DFT results

Calculations on Ru1 Se1 Th2 in R-3m, No. 166 with r²SCAN+rVV10 yield an electrons per atom (filled shells, Th 6d) of 2.5, a band centre from the Fermi level (filled shells, Th 6d) of -2.64 eV, an electrons per atom (filled shells, Th 5f) of 0.6, a band centre from the Fermi level (filled shells, Th 5f) of -2.06 eV, an electrons per atom (filled shells, Ru 4d) of 7.4 and a band centre from the Fermi level (filled shells, Ru 4d) of -2.37 eV. With r²SCAN+rVV10, we obtain for AuInTe in P3m1 a states at Fermi level with spin-orbit coupling of 0.36 per eV per atom. Calculations on Sc6 Se3 Si2 Te1 in C2/m, No. 12 with r2SCAN meta-GGA yield a volume of 21.4 Å³/atom. With r²SCAN+rVV10, we obtain for Ho2 Li3 Pm1 Te6 in C2/m, No. 12 a distance to the next valence band of 0.00 eV. With r²SCAN shifted to the HSE06 gap with spin–orbit coupling, we obtain for Bi1 F7 Ga2 O1 in Imm2, No. 44 a refractive index at long wavelengths of 1.62, an electronic permittivity of 2.64, a refractive index at 589 nm of 1.65, a birefringence at long wavelengths of 0.034, a birefringence at 589 nm of 0.039 and a Abbe number of 37. Calculations on Al1 Ba1 In3 in I4mm, No. 107 with r2SCAN meta-GGA yield a colour CIELAB (L*) of 82, a colour CIELAB (a*) of 1, a colour CIELAB (b*) of -4 and a colour CIELAB (C*) of 4. Calculations on Br1 F3 Mn2 in P-3m1, No. 164 with r²SCAN+U+rVV10 yield a volume of 17.9 Å³/atom. Calculations on Tl2Pb2Se3 in C2/m with r²SCAN+rVV10 yield a mean Bader charge (Tl) of 0.45 e, a mean Bader charge (Pb) of 0.88 e and a mean Bader charge (Se) of -0.89 e. With r²SCAN+U, we obtain for Mn1 Na2 Ni1 O4 in P2/m, No. 10 a volume of 10.1 Å³/atom. With r²SCAN+rVV10, we obtain for C10H11BrClNO3 in P21, No. 4 an electrons per atom (filled shells, C 2p) of 2.7, a band centre from the valence band top (filled shells, C 2p) of -4.98 eV, an electrons per atom (filled shells, H 1s) of 0.7, a band centre from the valence band top (filled shells, H 1s) of -5.39 eV, an electrons per atom (filled shells, O 2p) of 4.7 and a band centre from the valence band top (filled shells, O 2p) of -3.54 eV. Calculations on Bi3 C2 Sc6 in I4/mmm, No. 139 with r2SCAN meta-GGA yield a nearest neighbours (Sc–C) of 2.10 Å and a nearest neighbours (Sc–Bi) of 3.05 Å. With r2SCAN meta-GGA, we obtain for Ba2La4CuPtO10 in Cmmm a sizes of spin moments (with spin-orbit coupling, Cu) of 0.61 μB and a net spin moment (with spin-orbit coupling) of 1.00 μB per formula unit.